Calculated properties

Within harmonic transition-state theory on RPBE//rev-vdW-DF2, the surface reaction Ir(CH2CHCH)* ⟶ Ir* + CH2CHCH* over mixed Al–Ir-terminated IrAl (110) bearing 5.9 Al(CH3) per nm² of precoverage (1.02 nm² surface supercell) (remark: the layer rearranges into a higher form than its reference, and a lower one may exist; an adsorbed state may be short-lived; the saddle is mainly another motion than the bond's breaking) is found to have a log10 of the forward rate constant in s⁻¹ at 200 °C of -7.4, a log10 of the forward rate constant in s⁻¹ at 300 °C of -3.7 and a log10 of the forward rate constant in s⁻¹ at 400 °C of -1.0. Within TASK on r²SCAN geometries, InGaZnO4 (R3m) with Re on 11.1% of the Zn sites (1.4×10²¹ cm⁻³) (crystal with Ga and Zn in separate layers, periodic array of neutral dopants, at the undoped r2SCAN lattice, site symmetry 1, no spin-orbit coupling) (remark: not checked against measurements; another form is close in energy, and other methods may prefer it) is found to have a calculated mean energy of the fourth-lowest majority-spin Re d level in the gap (above the valence band edge) of 2.19 eV, a calculated bottom of the fourth-lowest majority-spin Re d level in the gap (above the valence band edge) of 2.16 eV, a calculated top of the fourth-lowest majority-spin Re d level in the gap (above the valence band edge) of 2.24 eV, a filling of the fourth-lowest majority-spin Re d level in the gap of 100 % and a share on Re of the fourth-lowest majority-spin Re d level in the gap of 64 %. Within HSE06-D3(BJ)//r²SCAN+rVV10, the reaction N-AlEt2* + NH3 + NH3 → N-AlEt(NH2)* + C2H6 + NH3 (co-reactant's ligand exchange; following N-H* + AlEt3 → N-AlEt2* + C2H6; the grafted Al is bonded to one N and two NH2 of the surface) on β-phase Si3N4(0001) at coverages of 6.0 NH2 nm⁻² and 6.0 NH nm⁻² (1.50 nm² surface cell) (remark: r2SCAN+rVV10 missed its lab check on barriers; other bonds change too) is found to have a reaction barrier with respect to the adsorbed initial state of 1.36 eV. the reaction Al(hfac)(CH3)* → Al(CH3)* + hfac* on Al/Cu-terminated η2-CuAl(001) (axes b < c < a) (hfac: hexafluoroacetylacetonate) was studied in rev-vdW-DF2 (remark: this method missed its lab check; a lower path, on which other bonds change too, may exist), where its energy barrier for the surface reaction from the adsorbed initial state equals 1.95 eV.